First-principles data

* AlCHfSc2 (space group P4/mmm), (101)-oriented surface, top layer half a plane of ScHf, then ScAlC: r2SCAN direction-averaged surface stress (tensile positive) 0.6 N/m
* K3Os(SO2)(CN)4·H2O (space group P-1), (001)-oriented surface, top layer H (out of NH), then H, O, 2 K, 2 N, O, 2 C, N (out of NH) and S: r2SCAN+rVV10 direction-averaged surface stress (tensile positive) -0.2 N/m
* Ba4Br2Si3 (space group P21/c), (100)-oriented surface, top layer Br, then Br and Ba: r2SCAN+rVV10 direction-averaged surface stress (tensile positive) 0.1 N/m
* BMn (space group Cmcm), (010)-oriented surface, top layer Mn, then B: r2SCAN direction-averaged surface stress (tensile positive) 0.1 N/m
* FeGe2 (space group I4/mcm), (101)-oriented surface, top layer Ge, then Fe: r2SCAN direction-averaged surface stress (tensile positive) 1.6 N/m
* HgC4N3H5Cl2 (space group P21/m), (011) surface, ending in half a plane of Hg over H: r2SCAN+rVV10 direction-averaged surface stress (tensile positive) 0.1 N/m
* N3ScTi2 (space group Immm), (001)-oriented surface, top layer half a plane of ScN, then TiN: r2SCAN direction-averaged surface stress (tensile positive) 2.4 N/m
* WC-type TeZr, (0001)-oriented surface, top layer half a plane of Te, then Zr: r2SCAN direction-averaged surface stress (tensile positive) 2.0 N/m